DFT results

With LDA, we obtain for Y$_3$Ga$_2$N$_5$ in R-3m, rhombohedral a calculated minimum vertical band gap of 0.796 eV.

With PBE, we obtain for TlGeN2 in P63/mmc a DOS within ~0.2 eV of E$_F$ of 0.350 states/eV per atom.

With PBEsol, we obtain for CoCuAl$_2$ in P4/mmm, tetragonal (remark: doubtful: it includes the strain energy of another functional's geometry) a heat of formation of -0.40 eV per atom.

With PBEsol, we obtain for GaAlNAs in P3m1, trigonal (under biaxial strain of +2% in the (0001) plane, other dimensions fixed) a DOS within ~0.2 eV of E$_F$ of 0.136 states/eV per atom, an E$_{strained}$ − E$_{unstrained}$ of 8.303 meV per atom, a mean in-plane normal stress in the tension-positive convention of 3.814 GPa and an average Fermi velocity of 3.765 10⁵ m/s.

With r2SCAN, we obtain for Ga$_3$AlP$_3$As in Cm, monoclinic ((001)-plane biaxial strain: +1%) (remark: doubtful) an average electron effective mass of 0.14 m_0.

Calculations on PbSnTe2 in Pmma (+1% biaxial strain in the (001) plane) with r2SCAN yield an E$_{strained}$ − E$_{unstrained}$ of 1.376 meV per atom and a mean in-plane normal stress in the tension-positive convention of 0.667 GPa.

With PBEsol, we obtain for CdZnSeTe in P3m1, trigonal (+2.4% [11-20] uniaxial strain, lateral dimensions fixed) a calculated E$_{gap}$ of 0.00 eV.

Calculations on Sc$_2$InAlN$_4$ in C2/m, monoclinic with PBE yield a heat of formation of -1.08 eV per atom.

Calculations on Sn$_3$S$_5$Se in P3m1, trigonal with PBE0@PBE yield a calculated E$_{gap}$ of 2.18 eV.

With MACE-MPA-0 (machine-learned potential), we obtain for Ba$_2$ZrSnO$_6$ in P4/mmm, tetragonal ((001)-plane biaxial strain: +2.4%) a V/N of 15.6 Å³/atom.

Calculations on ordered AlP$_{0.5}$Sb$_{0.5}$ in P4/mmm, tetragonal with PET-MAD-S 1.6 (machine-learned potential) yield a stiffness matrix element C44 of 33.45 GPa and a VRH Poisson's ratio of 0.277.

Calculations on Ge2Bi2Te5 in Cm (-3% uniaxial strain along [010]) with PBEsol yield an E$_{strained}$ − E$_{unstrained}$ of 12.06 meV per atom and a stress along the uniaxial loading direction (positive for tension) of -4.178 GPa.